RaBr2 (Pnma): calculated and measured properties

Density: measured: 5.79 g/cm³ (orthorhombic, 298 K); 5.78 g/cm³; 5.93 g/cm³ (BaBr2 type, orthorhombic, X-ray diffraction) | calculated: DFT-PBE 5.63 g/cm³; r²SCAN+rVV10 5.95 g/cm³